Calculated properties

HfZrTiS3Se3 [Cm] | r2SCAN+D3(BJ) | absorption edge at α = 10 μm⁻¹: 1.385 eV | R(589 nm): 44.40 % | 589 nm refractive index: 3.551 | 589 nm extinction coefficient: 2.199 | 193 nm refractive index: 1.822 | 193 nm extinction coefficient: 1.781
ordered Ga0.2Al0.8N [Imm2], on the lattice of InAl4N5 | PET-OMAD-S (machine-learned potential) | incompressibility: 148 GPa
Mg2HgBN3 [I4/mmm] | GGA-PBEsol | electronic density of states near the Fermi level (within about 0.4 eV): 0.168 states/eV per atom | shear modulus (VRH average): 25.54 GPa | isotropic Young's modulus in the Voigt–Reuss–Hill (VRH) scheme: 71.39 GPa | elastic constant C11: 140.6 GPa | elastic constant C12: 127.8 GPa | elastic constant C13: 91.23 GPa
strontium magnesium telluride Sr2MgTe3 [P-3m1] | GGA-PBEsol | low-frequency dielectric constant: 14.4